Calculated properties

Mo(CH3C(CH2)(CH3)N)* → Mo* + CH3C(CH2)(CH3)N* on Mo(111)
functional: harmonic transition-state theory on optB88-vdW//rev-vdW-DF2
remark: the same calculation in rev-vdW-DF2 missed its lab check on barriers
log10 k_fwd (s⁻¹) at 200 °C: 5.3
log10 k_fwd (s⁻¹) at 300 °C: 6.7
log10 k_fwd (s⁻¹) at 400 °C: 7.6
log10(k_rev/s⁻¹) at 300 °C, per site at unit coverages: 7.7

reaction Ru(CH3)Cp(CO)2* + H* → Ru(CH3)(CO)2* + CpH* on Ru(0001)
functional: harmonic transition-state theory on rev-vdW-DF2
remark: this method missed its lab check on barriers; only an estimate, as no saddle converged
log10 of the site-normalized forward rate constant in s⁻¹ at unit coverages, 200 °C: 3.3
log10 of the site-normalized forward rate constant in s⁻¹ at unit coverages, 300 °C: 5.1
log10 of the site-normalized forward rate constant in s⁻¹ at unit coverages, 400 °C: 6.5
log10(k_rev/s⁻¹) at 300 °C, per site at unit coverages: 2.1